Simulation summary

## Cd4Br5Cl3 (space group Pm, monoclinic)
HSE06+D3(BJ) results
formation energy: -1.2 eV per atom

## PbMn3 (space group P63/mmc, hexagonal)
HSE results
density of states within about 0.2 eV of the Fermi level: 0.460 states/eV per atom
spin polarisation near the Fermi level: -48.25 %
largest spin moment on one atom: 4.366 μB

## Zn4FeMn (space group P4/mmm, tetragonal), +0.8% uniaxial strain along [100]
HISS results
density of states within about 0.2 eV of the Fermi level: 0.213 states/eV per atom
spin polarisation near the Fermi level: -12.49 %
largest spin moment on one atom: 4.345 μB
energy relative to the unstrained cell: 0.553 meV/atom
uniaxial stress, positive in tension: 1.292 GPa

## FeZn2Cu (space group P4/mmm)
HSE results
density of states within about 0.2 eV of the Fermi level: 0.295 states/eV per atom
spin polarisation near the Fermi level: -24.54 %
largest spin moment on one atom: 3.201 μB